| compound | symmetry | system | theory | result |
|---|---|---|---|---|
| Ni2PtGa3 | P6/mmm | (11-20) surface, no spin | r²SCAN | surface energy per unit area 1.60 J/m^2 |
| trirutile zinc tantalate | - | - | r²SCANh | E_form -2.81 eV atom⁻¹ |
| Nb3Bi2BaCsO12 | Cm, No. 8 | - | r²SCAN | calculated minimum vertical gap between the valence and conduction bands 2.57 eV |
| AlFe5B4 | Pmmm, No. 47 | - | r²SCAN | V/N 9.0 Å3/atom |
| Al3Zr12Mg | P-6m2, No. 187 | - | r²SCAN | calculated energy gap 0.00 eV |
| bismuth tungstate (Bi2WO6) | C2/m, No. 12 | - | a fit to the RPA's screening (on r²SCAN's bands) | screening parameter μ 1.34 Å⁻¹ |
| Cu2LaSi2(112) surface | I4/mmm, No. 139 | - | r²SCAN | surface energy per unit area 1.36 J/m^2 |
| Pt2NiSc3(11-20) surface | P-3m1, No. 164 | no spin | r²SCAN | surface energy per unit area 1.33 J/m^2 |
| HfBaP2 | R-3m, No. 166 | - | r²SCAN | E_form -1.32 eV atom⁻¹ |
| Hg6Ga2Se9 | P-4n2 | - | HSE | calculated minimum vertical gap between the valence and conduction bands 0.81 eV; calculated band gap including spin-orbit coupling 0.71 eV; ρ 7.09 g/cm^3; E_compound − E_competing phases 11 meV per atom |
| Rb2BeSiTe2Se2 | Fdd2 | - | r²SCAN+rVV10 | E_form -0.87 eV atom⁻¹ |
| Y2TcO5 | I4/m | - | r²SCAN | magnetic moment 0.00 μB/atom |
| Lu2Re3Al | P63/mmc | (0001) surface | r²SCAN | surface energy per unit area 2.02 J/m^2 |
| In3NaSe3 | Pnnm, No. 58 | - | r²SCAN+rVV10 | bulk modulus B0 32 GPa |
| OsMoB4 | P-6m2, No. 187 | - | r²SCAN | bulk modulus B0 322 GPa |
| RhGa13In2O24 | P-1, No. 2 | - | r²SCANh | magnetic moment 0.00 μB/atom |